Simulation summary

Q: What does rev-vdW-DF2 give for Ti2WMoS8 (space group #156)?
A: The volume per atom is 18.4 Å³ per atom.

Task: estimate the PET-OMAD-S (machine-learned potential) result for B2NAs (space group #156).
Answer: volume per atom 9.7 Å³ per atom